1. MgEu3 [Immm]: GGA-PBEsol non-f band gap (PBEsol, valence from the Hubbard-I limit) 0.0 eV
2. Ir2Sm3Si2 [Cmcm]: GGA-PBEsol non-f band gap (PBEsol, valence from the Hubbard-I limit) 0.0 eV